At the transition-state theory on r2SCAN+rVV10 level, a single In adatom at a B step (with a triangular microfacet) of Au(111) (remark: this method missed its lab check on barriers) shows a per-path rate constant for interlayer hopping down the step at 25 °C of 4.7e+08 s⁻¹, a per-path rate constant for interlayer hopping down the step at 100 °C of 2.1e+09 s⁻¹, a per-path rate constant for interlayer hopping down the step at 250 °C of 1.2e+10 s⁻¹ and a per-path rate constant for interlayer hopping down the step at 400 °C of 3e+10 s⁻¹.

According to transition-state theory on r2SCAN+rVV10, a single Au adatom at a close-packed step of Ag(100) (remark: this method missed its lab check on barriers) has a per-path rate constant for interlayer hopping down the step at 25 °C of 0.072 s⁻¹, a per-path rate constant for interlayer hopping down the step at 100 °C of 36 s⁻¹, a per-path rate constant for interlayer hopping down the step at 250 °C of 43000 s⁻¹ and a per-path rate constant for interlayer hopping down the step at 400 °C of 2.2e+06 s⁻¹.